According to GGA-PBE, Rh [Fm-3m] has an a-axis lattice constant of 3.829 angstrom, a crystallographic density Dx of 12.18 g/cc and an average nearest-neighbor distance of 2.708 angstrom. Experiment gives it a = 3.8 Å (fcc, 298 K) and a density of 12.5 g/cm³ (cubic).